Calculated properties

When monoclinic In₂SiGeO₇ in P2₁, no. 4 is calculated with optB88-vdW (remark: doubtful: it includes the strain energy of another functional's geometry), the enthalpy of mixing ΔH_mix from the P21/c end members In₂Si₂O₇ and In₂Ge₂O₇ is 5.809 meV per atom.
When In4SiGe3O14 in P1 is calculated with GGA-PBEsol (remark: doubtful: the cell and its end members may not have kept one structure), the enthalpy of mixing ΔH_mix from the P21/c end members In₂Si₂O₇ and In₂Ge₂O₇ is 3.127 meV per atom.